Zr4O6(OH)4·H2O in C2/c, monoclinic | r²SCAN+rVV10 | hole self-trapping energy: 1.31 eV | self-trapped hole level depth: 2.83 eV | depth of the small hole polaron state localised on oxygen: 2.83 eV
SmNi2Si2 in I4/mmm, tetragonal, (105) facet, treated as non-magnetic | r2SCAN meta-GGA | γ_surf: 1.68 J/m^2
Ba4Al6O12(O2) in R3m | DD-r²SCANH with spin-orbit coupling | E_g^dir − E_g (DD-r2SCANH): 0.00 eV
Sc2WRe3 in P63/mmc, hexagonal | r2SCAN meta-GGA | mean atomic volume: 17.4 Å^3/atom